Computed values

compound	space group	system	theory	remark	result
ordered NiGe$_{0.5}$Si$_{0.5}$	Pmm2, No. 25	(110) slab, 6.8-Å-thick slab	LDA	-	E$_{vac}$ − E$_F$ 4.8 eV
TaSiCSn	Pmm2, No. 25	-	LAK	-	DOS near E$_F$ (about ±0.4 eV) 0.429 states/eV per atom
ordered Sn$_{0.5}$Si$_{0.5}$C	P-4m2, No. 115	-	optB88-vdW	-	max. Γ phonon freq. (computed cell) 693.9 cm-1; excess enthalpy over a mechanical mixture of F-43m SiC and F-43m SnC 110.2 meV atom⁻¹
MoSeTe	P6$_3$mc, No. 186	-	PET-OMat-S+D3(BJ) (machine-learned potential)	-	bulk modulus K 57 GPa
BiSbSeTe$_2$	Cm, No. 8	(010) slab, 4.2-Å-thick slab	PBE	-	average nearest-neighbour interatomic distance 2.739 Å; height difference between the highest and lowest nuclei in the film 5.431 Å; closest atom–atom distance 2.576 Å
SnTiS$_2$Se$_2$	P2/m, No. 10	-	PBE+D3(BJ)	-	lattice parameter a 5.784 Å; lattice parameter b 3.558 Å; c 6.396 Å; crystal density 4.904 g/cm3; average nearest-neighbour interatomic distance 2.509 Å; interaxial angle β in the conventional cell 91.19 deg
AlZr$_2$P	Pmn2$_1$, No. 31	-	PBEsol	-	crystal density 5.691 g/cm3; average nearest-neighbour interatomic distance 2.580 Å; lattice parameter a 3.738 Å; lattice parameter b 7.053 Å; c 5.321 Å; avg. distance from P to its 9 NNs 2.709 Å
In5GaP6	Pm	Cd substituting for In (site 1 of 5), 1 in 10	PBE+D3(BJ)	doubtful: it includes the strain energy of another functional's geometry	energy of substitution 1.0 eV
Zn$_5$MgO$_6$	Cm, No. 8	In incorporated on the Zn sublattice (site 1 of 5), on 1 of 15 sublattice sites	PBE	doubtful: it includes the strain energy of another functional's geometry	energy of substitution 1.1 eV
beta-silicon nitride	-	neutral vacancy on the Si sublattice, 28-atom supercell	LDA	doubtful: the moment doesn't fit the electron count, so bands are partly filled on this k-mesh	total spin moment m$_s$ of the cell 1.778 Bohr magnetons; maximum site-projected spin moment 0.581 Bohr magnetons
MgZnO2	Pmc21	Ag substituting for Mg, 1 in 8	AM05	-	total spin moment m$_s$ of the cell 0.999 Bohr magnetons; maximum site-projected spin moment 0.306 Bohr magnetons
Sn$_4$Cu$_3$Au	P2/m, No. 10	Bi incorporated on the Sn sublattice (next to 2 Au and 4 Cu), on 1 of 16 sublattice sites	PBE	-	lattice parameter a 5.220 Å; lattice parameter b 4.266 Å; c 7.430 Å; average bond length at the dopant site (6 nearest neighbors) 2.866 Å; relative change in mean atomic volume 1.047 %
AlGaAsSb	R3m, No. 160	neutral Al antisite on the As site, 28-atom cell, chemical potentials of the pure elements	LDA	doubtful: it includes the strain energy of another functional's geometry	ΔE$_f$ 2.7 eV
AlGaInAs$_3$	P1, No. 1	Hg incorporated on the Al sublattice (site 1 of 2), on 1 of 4 sublattice sites	LDA	doubtful: it includes the strain energy of another functional's geometry	energy of substitution 1.8 eV
B$_2$NP	P3m1, No. 156	(11-20) slab, 4.3-Å-thick slab	revPBE	-	ionization potential 5.2 eV
SnSSe	Cm, No. 8	two-dimensional crystal, 2 layers thick	PBE+D3(BJ)	-	average nearest-neighbour interatomic distance 2.627 Å; thickness excluding van der Waals radii 9.265 Å; average layer-to-layer distance 5.958 Å
Sn$_2$Zr$_2$S$_4$TeSe$_3$	-	two-dimensional crystal	PBEsol	-	E$_{mix}$ (reference: ZrSnS$_2$Se$_2$ and ZrSnS$_2$Te$_2$ sheets of the same type) 1.255 meV atom⁻¹
MnMoO4	P2/c	neutral Mn-on-Mo antisite, 24-atom cell, from the pure elements	r²SCAN+rVV10	not the ground state; doubtful: it includes the strain energy of another functional's geometry	ΔE$_f$ -0.3 eV
Ni$_2$B (dinickel boride)	I4/mcm, No. 140	neutral vacancy on the Ni sublattice, 24-atom supercell	PBEsol	-	average displacement of first-nearest-neighbor atoms away from the defect site -0.030 Å; maximum host-atom displacement 0.129 Å
HfTi3N4	C2/m	(010) surface, 7.6 Å film	PBEsol	-	E$_{vac}$ − E$_F$ 3.2 eV
HPbOBr	Pnma, No. 62	-	optB86b-vdW	-	calculated direct gap E$_g$,dir 3.146 eV
TaCu$_3$Te$_2$Se$_2$	Cmm2, No. 35	-	PBEsol	-	E$_{form}$ -0.3 eV atom⁻¹
Li9Al4	P-1	(100) surface, 13.0 Å film	LDA	-	E$_{vac}$ − E$_F$ 3.4 eV
ordered W$_{0.2}$Mo$_{0.8}$	Fmmm, No. 69	(010) slab, 4.4-Å-thick slab	PBEsol	-	DOS near E$_F$ (about ±0.2 eV) 0.985 states/eV per atom
ordered AlSb$_{0.75}$As$_{0.25}$	P-43m, No. 215	-	rSCAN	-	effective mass of electrons 0.18 m₀
Ga$_4$P$_2$AsSb	R3m, No. 160	Si incorporated on the As sublattice, on 1 of 4 sublattice sites	PBEsol	-	lattice parameter a 3.976 Å; c 39.56 Å; average bond length at the dopant site (4 nearest neighbors) 2.356 Å; relative change in mean atomic volume -0.812 %
Cu$_3$InO$_2$	R-3m, No. 166	(0001) slab, 6.5-Å-thick slab	LDA	-	ionization potential 5.2 eV
BiSb3Se3Te3	Cm	neutral Sb-on-Se antisite (next to 3 Bi and 3 Sb), 30-atom cell	PBEsol+D3(BJ)	doubtful	total spin moment m$_s$ of the cell 0.324 Bohr magnetons; maximum site-projected spin moment 0.041 Bohr magnetons
RbO$_3$Br	R3m, No. 160	(11-20) slab, 12.3-Å-thick slab	r2SCAN	-	calculated direct gap E$_g$,dir 4.598 eV
Pd4S	P-421c	(001) surface, 5.5 Å film	PBEsol	-	γ$_{surf}$ 1.3 J m-2
YHg	Pm-3m	(110) surface, 10.4 Å film	optB88-vdW	doubtful	DOS near E$_F$ (about ±0.2 eV) 1.296 states/eV per atom
LiMg2Sn	Cm	-	LDA	-	DOS near E$_F$ (about ±0.2 eV) 0.330 states/eV per atom; mean magnitude of the group velocity on the Fermi surface 8.967 10⁵ m/s